{"compound": "orthorhombic-I ZrO2", "space_group": "Pbca", "method": "G0W0+BSE", "n(589 nm) with excitonic effects": 2.328, "experimental value": "ZrO2 (phase not stated): refractive index 2.1 (at 633 nm)"}
{"compound": "monoclinic Ge2 H4 O2 S1 Se1", "space_group": "Pc", "system": "under an applied pressure of 3 GPa", "method": "HSE06+BSE", "n(589 nm) with excitonic effects": 2.392}
{"compound": "Ca3In2O6", "space_group": "I4/mmm", "method": "HSE06+BSE", "n(589 nm) with excitonic effects": 2.104}
{"compound": "InGaS3", "space_group": "Cmc21", "method": "HSE06+BSE", "n(589 nm) with excitonic effects": 2.713}
{"compound": "cubic Ba1 O8 Pb1 Sc4", "space_group": "F-43m", "method": "G0W0+BSE", "n(589 nm) with excitonic effects": 2.139}
{"compound": "Al5Ga3N8", "space_group": "C222", "system": "-1.5% uniaxial strain along [100]", "method": "HSE06+BSE", "n(589 nm) with excitonic effects": 2.370}
{"compound": "rhombohedral Ga2 Hf1 Mg1 O6", "space_group": "R3", "system": "under uniaxial strain of +3% in the [0001] direction, other dimensions fixed", "method": "HSE06+BSE", "n(589 nm) with excitonic effects": 2.081}
{"compound": "CaSnCl4", "space_group": "C2/m", "system": "+2.4% biaxial strain in the (100) plane", "method": "HSE06+BSE", "n(589 nm) with excitonic effects": 2.207}
{"compound": "tetragonal Ca1 Ge1 N4 Si1 Zn1", "space_group": "I-4", "system": "(001) in-plane biaxial strain of -1%", "method": "HSE06+BSE", "n(589 nm) with excitonic effects": 2.335}
{"compound": "monoclinic Mg5 Se6 Sr1", "space_group": "C2/m", "method": "HSE06+BSE", "n(589 nm) with excitonic effects": 2.786}
{"compound": "AlN", "space_group": "F-43m", "system": "+4.5% shear strain between [110] and [001]", "method": "HSE06+BSE", "n(589 nm) with excitonic effects": 2.275, "experimental value": "unstrained AlN (wurtzite, P63mc): refractive index 2.15 (300 K, infrared)"}
{"compound": "monoclinic Ba1 S3 Sr2", "space_group": "C2/m", "method": "HSE06+BSE", "n(589 nm) with excitonic effects": 2.355}